Simulation summary

Ba2Mg6AgGa (R-3m) by r2SCAN => perceptual lightness L* 84, a* (CIELAB colour) -1, b* 1, C* 1